First-principles data

an N vacancy near the interface of Si3N4 on Si(001), 2.4 Å into the amorphous Si3N4 from interface 1, at a site bonded to 3 Si | r²SCAN (remark: one site in one model; shallow levels aren't counted; includes a wider rearrangement of the stack) | stable charge with the Fermi level at the VBM of Si 1 e | stable charge with the Fermi level at the CBM of Si -1 e
SiO2/Si(110) interface, Si dangling bond (backed by three Si, a centre of the Pb family) near the interface, 0.9 Å into the Si from interface 2 | HSE06 (remark: one site in one model; shallow levels aren't counted) | stable charge with the Fermi level at the VBM of Si 1 e | stable charge with the Fermi level at the CBM of Si 0.00 e
three-coordinated Si defect (2 × Si, 1 × O neighbors) near the interface of Si(001) with HfSiO4, 0.7 Å into the Si from interface 1, the upper (001) face of Si against HfSiO4 | HISS (remark: one site in one model; shallow levels aren't counted) | stable charge with the Fermi level at the VBM of Si 1 e | stable charge with the Fermi level at the CBM of Si -1 e